DFT results

- HfAu3 (Pmmn), with the a axis shorter than b: RPBE (remark: not checked against measurements) ballistic conductance per area (across the (001) plane) 0.368 ×10¹⁵ S/m², ballistic conductance per area (across the (100) plane) 0.479 ×10¹⁵ S/m², ballistic conductance per area (across the (010) plane) 0.679 ×10¹⁵ S/m², ballistic conductance per area (across the (110) plane) 0.541 ×10¹⁵ S/m², ballistic conductance per area (across the (101) plane) 0.452 ×10¹⁵ S/m², ballistic conductance per area (across the (011) plane) 0.538 ×10¹⁵ S/m²
- Lu$_2$Ni$_2$In intermetallic (Cmmm, no. 65), axes labelled so that a is shorter than b: LAK (remark: not checked against measurements) ballistic conductance per area (across the (111) plane) 0.686 ×10¹⁵ S/m², ballistic conductance per area (mean over all planes) 0.571 ×10¹⁵ S/m²
- Cu$_4$La$_5$As$_4$O$_4$Cl$_2$ (I4/mmm, no. 139), structure optimized with r2SCAN: GGA-PBEsol ballistic conductance per area (across the (001) plane) 0.000728 ×10¹⁵ S/m², ballistic conductance per area (across the (100) plane) 0.184 ×10¹⁵ S/m², ballistic conductance per area (across the (110) plane) 0.163 ×10¹⁵ S/m², ballistic conductance per area (across the (101) plane) 0.183 ×10¹⁵ S/m², ballistic conductance per area (across the (111) plane) 0.162 ×10¹⁵ S/m²
- lutetium palladium germanide (LuPdGe) (Imm2, no. 44), r2SCAN-relaxed structure, a < c < b: HSE ballistic conductance per area (across the (111) plane) 0.348 ×10¹⁵ S/m²
- Lu7Pd2Te2 (Imm2), r2SCAN structure, axes a < c < b: GGA-PBEsol ballistic conductance per area (across the (001) plane) 0.135 ×10¹⁵ S/m², ballistic conductance per area (across the (100) plane) 0.449 ×10¹⁵ S/m², ballistic conductance per area (across the (010) plane) 0.122 ×10¹⁵ S/m², ballistic conductance per area (across the (110) plane) 0.436 ×10¹⁵ S/m², ballistic conductance per area (across the (101) plane) 0.417 ×10¹⁵ S/m², ballistic conductance per area (across the (011) plane) 0.134 ×10¹⁵ S/m²
- tantalum boride (Ta$_3$B$_4$) (Immm, no. 71): TASK (remark: not checked against measurements) ballistic conductance per area (across the (111) plane) 0.715 ×10¹⁵ S/m², ballistic conductance per area (mean over all planes) 0.699 ×10¹⁵ S/m²